Simulation summary

1. amorphous SiO2 with 4.1 OH per 100 Å² of surface, reaction O-H* + Ru(EtCp)2 → O-Ru(EtCp)* + EtCpH (Ru(EtCp)2 = bis(ethylcyclopentadienyl)ruthenium) at a full inhibitor layer of pivalic acid (bound by tBuCOOH + OH* → C5H9O2* + H2O; 2.8 per nm²), less one molecule per cell,, at a gas pressure of 10 Pa, in a 1.45 nm² simulation cell: transition-state theory on ωB97M-V//r2SCAN+rVV10 (remark: not checked against measurements; one patch of a glass that a learned potential made; the separated products may be too high; the slab has a lower form; with estimated vibrations) log10[k_des(product) (s⁻¹)] at 250 °C 10.0